Calculated properties

SnSi2O6 in C2, No. 5, -0.75% equibiaxial strain in (001) | GGA-PBEsol | cell parameter a: 9.131 Å | cell length b: 4.832 Å | cell length c: 5.704 Å | ρ_calc: 3.575 g/cm³ | nearest-neighbor distance averaged over all atoms: 1.662 Å | minimum first-shell distance around Si: 1.623 Å
Mo3VS7Se in P3m1, No. 156, -0.5% equibiaxial strain in (0001) | DFT-LDA | total magnetic moment per atom: 0.00 μB/atom
WTaTe4 in P-6m2, No. 187 | GGA-PBEsol | average DOS within approximately ±0.2 eV of the Fermi level: 0.527 states/eV per atom
TaSi2C3 in I-4m2 | PET-OMat-S (machine-learned potential) | frequency of the lowest Γ-point optical mode (negative values denote imaginary frequencies): 155.3 cm⁻¹
CoCO3 in R-3c | GGA-PBEsol | total magnetic moment per atom: 0.60 μB/atom
CuAu-ordered InGaSb2 in P-4m2, -1.5% biaxial strain in the (110) plane | GGA-PBE | cell parameter a: 4.539 Å | cell length c: 6.347 Å | ρ_calc: 5.438 g/cm³ | nearest-neighbor distance averaged over all atoms: 2.740 Å | minimum first-shell distance around In: 2.832 Å | maximum distance from In to its first-shell neighbors: 2.832 Å
Ta3Ni20B6 in Fm-3m | GGA-PBE | ΔH_f: -0.38 eV atom⁻¹
In2AlPAs2 in I-4m2, No. 119, in the In2GaPAs2 lattice | GGA-PBE | C33: 84.23 GPa | C44: 40.88 GPa | polycrystalline Poisson's ratio ν (Hill average): 0.263 | longitudinal sound speed in the polycrystalline material: 4.643 km/s | v_t (polycrystal): 2.634 km/s | Debye temperature from elastic constants: 292.2 K
Pb3SiC2 in P3m1, No. 156 | SCAN | average DOS within approximately ±0.2 eV of the Fermi level: 0.289 states/eV per atom
Mg2ZnO3 in C2/m, No. 12, (001) biaxial strain, ε_∥ = +1.5%, ε_⊥ = 0 | GGA-PBE | calculated direct gap E_g,dir: 2.856 eV
Mn2CoAgSb2 in R3m, No. 160 | GGA-PBE | average DOS within approximately ±0.2 eV of the Fermi level: 0.341 states/eV per atom | spin polarisation of the electronic states near the Fermi level: 69.90 % | largest local magnetic moment (spin contribution): 3.838 μB
Zn6SSe3Te2 in P3m1, No. 156 | GGA-PBE | harmonic mean of the directional hole effective masses: 0.216 m₀ | arithmetic mean of the Voigt and Reuss shear moduli: 25.39 GPa | E_Hill: 65.55 GPa | C11: 90.90 GPa | C12: 34.48 GPa
Ni2PAs in P-6m2, No. 187, +2% equibiaxial strain in (0001) | DFT-LDA | mean atomic volume: 12.9 A^3/atom
In2HfZrSi2 in P-3m1 | GGA-PBE | average DOS within approximately ±0.2 eV of the Fermi level: 0.743 states/eV per atom
TiSiO4 in Ima2 | revTPSS (remark: doubtful: it includes the strain energy of another functional's geometry) | ΔH_f: -2.81 eV atom⁻¹
Cu in Fm-3m | SevenNet-l3i5 (machine-learned potential) | bulk elastic modulus: 155 GPa; vs measured: bulk modulus 137.8 GPa